{"formula": "the reaction Ir(EtCp)(chd)* → Ir(EtCp)* + chd* on Ir(211) precovered with 1.6 (EtCp) per nm²", "case": "1.82 nm² cell, chd: 1,3-cyclohexadiene", "xc": "r²SCAN+rVV10//rev-vdW-DF2", "remark": "the same calculation in rev-vdW-DF2 missed its lab check on clean surfaces' barriers; an adsorbate's ring lies on the surface, and has nearly left its metal", "activation energy (Ea) relative to the adsorbed reactant state [eV]": 0.86}
{"formula": "(CH3)3CN ligand loss, Mo((CH3)3CN)2(N(CH3)2)2(ads) → Mo((CH3)3CN)(N(CH3)2)2(ads) + (CH3)3CN(ads), on Mo(321) with 16.2 B atoms/nm² preadsorbed", "case": "periodic surface cell of 1.67 square nanometres", "xc": "r²SCAN+rVV10//rev-vdW-DF2", "remark": "the same calculation in rev-vdW-DF2 missed its lab check on clean surfaces' barriers; an adsorbed state may be short-lived; the barrier may be far too high, as the path may not begin at the reactant's lowest pose; the surface itself rearranges; only an estimate, as no saddle converged", "activation energy (Ea) relative to the adsorbed reactant state [eV]": 0.88}